Relaxed structures from a DFT study of S on C's site at the C core of the 90° Shockley partial in SiC (F-43m)

They can include metastable forms and reference structures, such as a clean host or a free molecule. Learned potentials proposed many of the starting structures, and made any amorphous part.

The defect in the dipole's cell (C287SSi288, charge -2), relaxed in r2SCAN:
576
Lattice="15.0888 -15.1411 0.0158 16.9147 15.1411 -0.0209 0 0 12.3218" pbc="T T T"
C 15.713 -12.926 0.021
Si 17.463 -12.284 0.019
C 12.057 -10.404 0.019
C 17.393 -10.4 0.011
Si 13.838 -9.769 0.016
C 8.441 -7.888 0.023
C 13.818 -7.881 0.01
Si 10.236 -7.241 0.008
Si 15.602 -7.249 0.007
C 15.633 -5.365 0.003
Si 22.657 -4.812 0.005
Si 6.602 -4.699 0.016
C 22.676 -2.966 0
C 27.827 -2.899 0.018
C 6.527 -2.806 0.012
Si 2.88 -2.198 0.02
C 2.625 -0.309 0.042
C 14.289 -0.315 -0.002
C 29.355 -0.326 -0.005
Si 0.825 0.324 0.018
Si 6.059 0.359 0.021
C 27.275 2.193 0.002
Si 23.54 2.743 0.039
Si 12.829 2.895 -0.005
Si 29.056 2.854 0.007
C 18.156 4.734 -0.005
C 23.55 4.676 0.022
C 12.868 4.765 -0.001
Si 19.952 5.348 -0.001
Si 25.348 5.326 0.011
Si 14.632 5.374 -0.004
C 14.636 7.257 0.001
C 19.968 7.252 0.001
Si 11.098 7.852 0.009
Si 16.402 7.886 -0.001
Si 21.758 7.883 0.008
C 11.069 9.719 0.031
C 16.363 9.778 0
C 21.732 9.788 0.001
Si 12.816 10.35 0.002
Si 18.13 10.406 -0.002
C 18.032 12.299 -0.004
Si 14.463 12.915 -0.001
Si 24.402 -2.311 0.089
Si 10.916 0.493 0.136
C 24.499 -0.542 0.251
Si 8.821 0.5 1.166
C 20.03 -10.37 1.531
C 16.485 -7.885 1.546
C 21.769 -7.888 1.532
Si 23.538 -7.299 1.542
Si 18.253 -7.249 1.541
C 23.523 -5.455 1.544
C 12.959 -5.353 1.548
C 18.274 -5.374 1.539
Si 20.044 -4.758 1.536
Si 9.365 -4.664 1.513
Si 14.763 -4.726 1.543
C 20.115 -2.881 1.531
C 14.868 -2.838 1.543
C 9.406 -2.738 1.451
Si 21.881 -2.283 1.532
Si 11.335 -2.153 1.524
Si 16.682 -2.203 1.533
C 22.066 -0.395 1.504
C 16.926 -0.319 1.518
Si 18.751 0.305 1.485
Si 30.204 0.328 1.543
C 3.264 2.227 1.541
C 13.649 2.221 1.536
C 18.96 2.197 1.519
C 8.451 2.316 1.466
Si 15.429 2.847 1.533
Si 20.794 2.793 1.518
Si 4.987 2.903 1.52
Si 10.205 2.944 1.522
C 15.497 4.739 1.536
C 20.849 4.704 1.535
C 10.221 4.794 1.533
Si 6.697 5.399 1.505
Si 11.991 5.38 1.537
Si 17.278 5.365 1.535
C 11.987 7.247 1.547
C 22.666 7.247 1.549
C 17.291 7.261 1.539
Si 13.748 7.87 1.542
Si 19.073 7.887 1.54
C 13.712 9.753 1.546
C 19.042 9.787 1.54
Si 15.464 10.395 1.54
Si 20.824 10.427 1.539
C 15.371 12.29 1.536
Si 17.117 12.932 1.535
C 16.906 14.825 1.532
C 13.06 -12.923 1.566
Si 14.826 -12.287 1.563
C 14.741 -10.402 1.556
Si 11.132 -9.796 1.561
Si 16.508 -9.766 1.551
C 11.127 -7.886 1.552
Si 7.542 -7.236 1.562
Si 12.926 -7.247 1.553
C 7.548 -5.302 1.552
Si 25.261 -4.832 1.599
C 3.827 -2.814 1.563
Si 26.95 -2.469 1.591
Si 5.615 -2.147 1.574
C 5.343 -0.258 1.618
C 11.757 -0.3 1.587
S 26.609 -0.337 1.611
Si 3.492 0.343 1.572
Si 13.502 0.327 1.555
C 24.388 2.086 1.627
Si 26.272 2.716 1.574
C 26.251 4.656 1.551
Si 22.654 5.32 1.562
C 25.213 -2.976 1.66
Si 23.84 0.202 1.741
C 9.095 -0.28 2.893
Si 8.602 -2.109 3.024
Si 21.297 0.264 3.019
Si 7.583 2.945 3.014
C 7.581 4.8 3.04
C 15.722 -12.925 3.104
Si 17.473 -12.283 3.101
C 12.067 -10.396 3.102
C 17.397 -10.402 3.091
Si 13.846 -9.763 3.096
Si 19.151 -9.758 3.082
C 8.44 -7.888 3.1
C 13.824 -7.879 3.09
C 19.127 -7.889 3.08
Si 20.889 -7.273 3.074
Si 10.234 -7.228 3.09
Si 15.604 -7.248 3.086
C 15.635 -5.364 3.083
C 20.892 -5.419 3.076
C 10.253 -5.306 3.074
Si 22.655 -4.845 3.079
Si 12.075 -4.704 3.087
Si 17.418 -4.73 3.079
Si 6.654 -4.641 3.098
C 22.661 -3.022 3.069
C 27.867 -2.912 3.124
C 12.157 -2.807 3.095
C 17.517 -2.849 3.075
C 6.645 -2.673 3.097
Si 2.875 -2.2 3.098
Si 14.018 -2.19 3.087
Si 19.3 -2.223 3.069
C 2.637 -0.307 3.097
C 14.293 -0.311 3.106
C 19.51 -0.337 3.059
C 29.443 -0.327 3.114
Si 0.843 0.325 3.09
Si 10.872 0.346 3.088
Si 16.096 0.32 3.077
C 11.017 2.238 3.057
C 16.285 2.212 3.071
C 21.655 2.153 3.084
C 27.304 2.205 3.117
C 5.826 2.35 3.072
Si 18.086 2.838 3.063
Si 12.795 2.852 3.07
Si 29.074 2.867 3.088
C 12.849 4.737 3.077
C 18.161 4.736 3.071
C 23.549 4.669 3.12
Si 25.349 5.324 3.091
Si 9.345 5.397 3.068
Si 14.623 5.361 3.076
Si 19.958 5.354 3.074
C 14.63 7.247 3.081
C 9.337 7.252 3.074
C 19.977 7.264 3.078
Si 11.104 7.851 3.09
Si 16.398 7.88 3.079
Si 21.771 7.899 3.084
C 11.084 9.712 3.108
C 16.36 9.773 3.08
C 21.762 9.826 3.079
Si 12.832 10.34 3.102
Si 18.128 10.405 3.079
C 18.03 12.297 3.076
Si 14.496 12.914 3.088
Si 24.338 -2.338 3.239
Si 27.714 0.37 3.249
Si 6.022 0.499 3.22
Si 23.534 2.736 3.163
C 23.853 -0.516 3.684
Si 8.115 0.507 4.252
C 22.301 -0.502 4.384
C 8.441 2.319 4.549
Si 14.83 -12.287 4.649
C 14.743 -10.402 4.638
C 20.032 -10.363 4.631
Si 11.151 -9.768 4.643
Si 16.509 -9.765 4.632
C 11.137 -7.869 4.63
C 16.486 -7.884 4.627
C 21.776 -7.88 4.615
Si 23.545 -7.282 4.629
Si 7.541 -7.233 4.64
Si 12.931 -7.242 4.628
Si 18.254 -7.249 4.621
C 12.963 -5.352 4.623
C 18.278 -5.374 4.619
C 23.541 -5.427 4.631
C 7.547 -5.304 4.636
Si 20.05 -4.762 4.613
Si 9.362 -4.666 4.625
Si 14.765 -4.725 4.624
C 20.124 -2.892 4.608
C 3.811 -2.832 4.632
C 14.873 -2.843 4.621
C 9.399 -2.738 4.621
Si 21.894 -2.325 4.591
Si 26.969 -2.272 4.65
Si 16.68 -2.202 4.614
Si 5.581 -2.148 4.634
C 26.793 -0.377 4.612
C 16.918 -0.318 4.616
Si 13.436 0.339 4.64
Si 18.712 0.316 4.596
C 3.259 2.229 4.631
C 13.638 2.223 4.615
C 18.944 2.208 4.607
Si 15.426 2.845 4.611
Si 20.77 2.821 4.605
Si 4.985 2.91 4.624
Si 10.2 2.898 4.595
C 15.495 4.737 4.615
C 20.839 4.722 4.619
C 26.282 4.721 4.633
C 10.218 4.766 4.604
Si 22.646 5.335 4.639
Si 6.701 5.401 4.591
Si 11.987 5.37 4.619
Si 17.277 5.363 4.613
C 11.986 7.239 4.627
C 17.29 7.258 4.618
C 22.664 7.256 4.628
Si 13.75 7.861 4.625
Si 19.071 7.883 4.619
C 13.721 9.738 4.633
C 19.038 9.78 4.618
Si 15.47 10.391 4.626
Si 20.818 10.418 4.618
C 15.384 12.282 4.626
Si 17.129 12.928 4.625
C 16.953 14.824 4.63
C 13.066 -12.928 4.654
Si 25.296 -4.82 4.668
C 25.281 -2.964 4.712
Si 11.293 -2.154 4.652
C 5.171 -0.284 4.688
C 11.573 -0.269 4.692
Si 3.431 0.335 4.658
Si 30.255 0.321 4.652
C 24.572 2.141 4.722
Si 26.348 2.826 4.662
Si 25.002 0.261 4.911
C 7.829 -0.285 5.962
Si 21.487 0.261 6.011
Si 19.318 -2.217 6.137
Si 8.325 -2.14 6.097
C 19.612 -0.336 6.084
Si 16.081 0.325 6.146
Si 27.581 0.269 6.15
C 21.686 2.161 6.117
C 5.877 2.255 6.149
Si 18.077 2.843 6.146
Si 7.593 2.932 6.102
C 7.581 4.788 6.125
Si 9.347 5.385 6.142
C 9.339 7.24 6.149
C 15.724 -12.924 6.191
Si 17.47 -12.28 6.184
C 12.057 -10.411 6.182
C 17.399 -10.395 6.173
Si 13.838 -9.771 6.178
Si 19.151 -9.739 6.164
C 8.439 -7.879 6.182
C 13.819 -7.881 6.171
C 19.134 -7.868 6.161
Si 20.903 -7.252 6.156
Si 10.235 -7.237 6.169
Si 15.603 -7.248 6.168
C 15.636 -5.364 6.164
C 20.92 -5.381 6.157
C 10.266 -5.329 6.155
Si 22.692 -4.785 6.169
Si 6.602 -4.698 6.176
Si 12.085 -4.712 6.164
Si 17.42 -4.73 6.158
C 22.747 -2.904 6.162
C 27.851 -2.916 6.18
C 6.527 -2.804 6.173
C 12.188 -2.825 6.16
C 17.523 -2.845 6.153
Si 2.885 -2.199 6.186
Si 14.023 -2.198 6.159
C 2.642 -0.309 6.214
C 14.285 -0.314 6.16
C 29.386 -0.335 6.166
Si 0.851 0.325 6.201
Si 6.059 0.36 6.183
C 16.277 2.214 6.152
C 27.278 2.163 6.19
C 11.073 2.342 6.15
Si 23.539 2.757 6.204
Si 29.053 2.839 6.177
Si 12.828 2.896 6.156
C 18.154 4.737 6.155
C 23.549 4.684 6.18
C 12.868 4.765 6.159
Si 25.347 5.339 6.171
Si 14.633 5.373 6.159
Si 19.95 5.353 6.159
C 14.637 7.255 6.165
C 19.967 7.255 6.162
Si 11.103 7.851 6.17
Si 16.403 7.884 6.162
Si 21.757 7.886 6.167
C 11.08 9.715 6.193
C 16.366 9.773 6.165
C 21.732 9.79 6.161
Si 12.826 10.353 6.17
Si 18.133 10.404 6.163
C 18.039 12.295 6.164
Si 14.479 12.907 6.166
Si 24.514 -2.321 6.305
Si 10.916 0.493 6.297
C 25.05 -0.499 6.73
Si 8.821 0.5 7.327
C 26.576 -0.496 7.506
C 9.406 -2.736 7.613
C 22.138 -0.382 7.597
Si 18.745 0.312 7.643
C 8.452 2.316 7.627
C 13.061 -12.933 7.729
Si 14.822 -12.29 7.726
C 14.739 -10.404 7.717
C 20.033 -10.368 7.692
Si 11.126 -9.799 7.72
Si 16.506 -9.766 7.713
C 11.125 -7.886 7.713
C 16.486 -7.884 7.707
C 21.773 -7.885 7.693
Si 23.543 -7.297 7.702
Si 7.54 -7.23 7.722
Si 12.924 -7.249 7.713
Si 18.255 -7.246 7.701
C 23.536 -5.451 7.705
C 12.958 -5.354 7.709
C 18.281 -5.369 7.698
C 7.547 -5.299 7.713
Si 20.053 -4.751 7.696
Si 9.365 -4.662 7.675
Si 14.762 -4.726 7.703
C 20.133 -2.87 7.682
C 3.83 -2.816 7.728
C 14.867 -2.838 7.703
Si 21.903 -2.271 7.686
Si 26.953 -2.332 7.723
Si 11.334 -2.152 7.685
Si 16.681 -2.202 7.692
Si 5.617 -2.148 7.737
C 11.756 -0.299 7.749
C 16.924 -0.317 7.677
Si 3.5 0.343 7.741
Si 13.501 0.328 7.718
Si 30.19 0.315 7.708
C 3.268 2.228 7.705
C 13.649 2.221 7.697
C 18.957 2.202 7.677
Si 26.258 2.733 7.719
Si 15.428 2.848 7.695
Si 20.789 2.802 7.678
Si 4.99 2.905 7.683
Si 10.206 2.943 7.683
C 15.497 4.739 7.699
C 20.846 4.71 7.695
C 26.241 4.669 7.705
C 10.222 4.793 7.694
Si 22.651 5.329 7.721
Si 6.699 5.401 7.666
Si 11.992 5.378 7.699
Si 17.278 5.366 7.698
C 11.988 7.244 7.709
C 17.292 7.26 7.702
C 22.665 7.253 7.708
Si 13.748 7.872 7.707
Si 19.074 7.887 7.703
C 13.712 9.752 7.713
C 19.043 9.786 7.704
Si 15.463 10.393 7.706
Si 20.825 10.426 7.702
C 15.373 12.281 7.705
Si 17.115 12.929 7.702
C 16.903 14.822 7.703
Si 25.283 -4.843 7.769
C 25.255 -3.003 7.845
C 5.349 -0.258 7.783
C 24.375 2.11 7.79
Si 23.885 0.232 7.963
C 9.095 -0.28 9.055
Si 21.32 0.26 9.142
Si 27.387 0.269 9.139
Si 19.149 -9.759 9.243
C 19.125 -7.89 9.241
Si 15.6 -7.253 9.246
Si 20.888 -7.275 9.235
Si 10.233 -7.228 9.25
C 15.634 -5.367 9.242
C 20.89 -5.421 9.235
C 10.253 -5.305 9.235
Si 22.655 -4.851 9.236
Si 12.075 -4.704 9.248
Si 17.417 -4.731 9.237
C 22.657 -3.03 9.218
C 17.518 -2.85 9.23
Si 14.018 -2.19 9.247
Si 19.304 -2.223 9.221
Si 8.602 -2.109 9.185
C 19.528 -0.336 9.198
C 29.28 -0.333 9.199
Si 16.098 0.32 9.239
C 11.017 2.238 9.218
C 16.285 2.212 9.232
C 21.653 2.152 9.237
C 27.241 2.166 9.232
C 5.827 2.349 9.234
Si 18.086 2.838 9.226
Si 29.03 2.824 9.233
Si 7.584 2.944 9.176
Si 12.794 2.852 9.232
C 12.849 4.737 9.239
C 18.161 4.735 9.234
C 7.581 4.798 9.2
Si 25.344 5.332 9.248
Si 9.345 5.396 9.229
Si 14.622 5.362 9.239
Si 19.958 5.353 9.238
C 9.336 7.248 9.235
C 14.629 7.248 9.244
C 19.977 7.262 9.241
Si 16.398 7.88 9.242
Si 21.771 7.9 9.247
C 16.359 9.772 9.245
C 21.763 9.826 9.241
Si 18.126 10.403 9.243
C 18.028 12.295 9.241
Si 14.456 12.918 9.234
C 15.721 -12.926 9.265
Si 17.471 -12.284 9.263
C 12.048 -10.421 9.258
C 17.395 -10.403 9.252
Si 13.831 -9.777 9.255
C 8.438 -7.883 9.26
C 13.817 -7.888 9.25
Si 6.654 -4.641 9.26
C 27.834 -2.896 9.278
C 12.157 -2.807 9.256
C 6.646 -2.674 9.26
Si 2.873 -2.201 9.261
C 2.633 -0.308 9.261
C 14.294 -0.311 9.267
Si 0.835 0.324 9.251
Si 10.872 0.347 9.25
Si 23.521 2.76 9.321
C 23.542 4.684 9.278
Si 11.104 7.846 9.254
C 11.083 9.698 9.278
Si 12.816 10.361 9.255
Si 24.333 -2.345 9.377
Si 6.025 0.499 9.384
C 23.827 -0.513 9.74
Si 8.115 0.507 10.414
C 22.282 -0.522 10.506
Si 21.88 -2.345 10.745
C 26.699 -0.367 10.722
Si 30.166 0.314 10.749
C 8.442 2.319 10.711
C 13.041 -12.935 10.799
Si 14.813 -12.295 10.8
C 14.733 -10.409 10.797
C 20.029 -10.367 10.792
Si 11.144 -9.776 10.797
Si 16.502 -9.771 10.791
C 11.135 -7.874 10.789
C 16.48 -7.889 10.787
C 21.771 -7.887 10.776
Si 18.248 -7.254 10.781
Si 23.539 -7.288 10.788
Si 7.542 -7.235 10.803
Si 12.928 -7.245 10.787
C 12.963 -5.354 10.783
C 18.27 -5.38 10.778
C 23.527 -5.438 10.791
C 7.548 -5.305 10.799
Si 20.041 -4.77 10.772
Si 25.278 -4.823 10.824
Si 9.363 -4.667 10.786
Si 14.765 -4.727 10.784
C 20.109 -2.898 10.761
C 3.81 -2.834 10.793
C 14.875 -2.844 10.78
C 9.4 -2.738 10.783
Si 26.915 -2.26 10.802
Si 11.294 -2.154 10.813
Si 16.684 -2.204 10.772
Si 5.58 -2.149 10.796
C 5.17 -0.285 10.849
C 16.929 -0.32 10.772
Si 3.429 0.334 10.818
Si 13.438 0.338 10.801
Si 18.73 0.311 10.751
C 3.258 2.227 10.791
C 13.638 2.223 10.776
C 18.948 2.203 10.767
Si 15.427 2.845 10.772
Si 20.774 2.809 10.769
Si 26.316 2.816 10.787
Si 4.983 2.908 10.785
Si 10.2 2.898 10.757
C 15.496 4.736 10.777
C 20.841 4.715 10.781
C 26.275 4.715 10.785
C 10.217 4.766 10.765
Si 22.645 5.335 10.804
Si 6.698 5.397 10.751
Si 11.987 5.369 10.781
Si 17.278 5.361 10.775
C 11.985 7.237 10.791
C 17.29 7.257 10.78
C 22.664 7.256 10.791
Si 13.745 7.866 10.785
Si 19.072 7.882 10.781
C 13.711 9.748 10.789
C 19.038 9.779 10.78
Si 15.46 10.397 10.783
Si 20.818 10.417 10.78
C 15.362 12.291 10.781
Si 17.11 12.93 10.777
C 16.895 14.824 10.764
C 25.241 -2.975 10.863
C 11.574 -0.269 10.853
C 24.543 2.148 10.861
Si 24.862 0.246 11.031
C 7.829 -0.286 12.124
Si 27.602 0.355 12.141
C 19.617 -0.344 12.246
Si 21.514 0.236 12.185
Si 19.145 -9.745 12.324
C 19.124 -7.879 12.321
Si 20.89 -7.266 12.316
C 20.894 -5.406 12.318
C 10.266 -5.331 12.315
Si 12.086 -4.713 12.324
Si 17.417 -4.732 12.319
C 12.189 -2.826 12.321
C 17.52 -2.847 12.314
Si 14.026 -2.199 12.319
Si 19.315 -2.221 12.299
Si 8.325 -2.141 12.258
Si 16.089 0.322 12.305
C 21.692 2.145 12.282
C 16.28 2.212 12.313
C 5.877 2.254 12.309
C 11.074 2.342 12.312
Si 18.081 2.837 12.307
Si 7.593 2.931 12.263
C 7.579 4.787 12.286
Si 9.346 5.385 12.303
C 9.336 7.239 12.31
